First-principles data

compound  symmetry  system  method  remark  result
KAs4O6Br  P6/mmm, No. 191  Cd_{As} center, 1 out of 12  optB86b-vdW  doubtful: it includes the strain energy of another functional's geometry  substitution energy 2.5 eV
In5PAs4  Imm2  (100) surface, 4.3 Å film  HSE  -  ionization potential 5.6 eV
GaAu2BaGe  Cmme, No. 67  -  WC  -  density of states within about 0.4 eV of the Fermi level 0.490 states/eV per atom
NiPd3Si4  Pm, No. 6  neutral V_{Pd} center (site 2 of 3), supercell size: 32 atoms, reference: pure elements  GGA-PBEsol  -  formation energy 2.4 eV